With optB86b-vdW, we obtain for CuGeAsSe [R3m] a D(E) averaged from about 0.4 eV below to about 0.4 eV above E_F of 0.195 states/eV per atom.